Calculated properties

When the (11-20) trigonal Br6 Mn1 Rb1 V1 surface [P312] (13.3 Å thin film) is calculated with r²SCAN, the mean distance to the nearest neighbour is 2.613 Å, the distance between the film's outermost nuclei is 12.66 Å and the shortest distance between two atoms is 2.360 Å. When the (110) cubic Cs2 F6 Pt1 surface [Fm-3m] (6.3 Å thin film) is calculated with r²SCAN, the mean distance to the nearest neighbour is 2.199 Å, the distance between the film's outermost nuclei is 5.619 Å and the shortest distance between two atoms is 1.948 Å. When the (110) tetragonal Fe3 Ni1 Pt2 surface [P4/mmm] (3.7 Å thin film) is calculated with PBEsol, the mean distance to the nearest neighbour is 2.452 Å, the distance between the film's outermost nuclei is 1.895 Å and the shortest distance between two atoms is 2.339 Å. We ran r²SCAN on the (101) surface of Sc4RuZn [P4/mmm] (12.4 Å film) and found that its mean distance to the nearest neighbour is 2.711 Å, its distance between the film's outermost nuclei is 12.41 Å and its shortest distance between two atoms is 2.454 Å.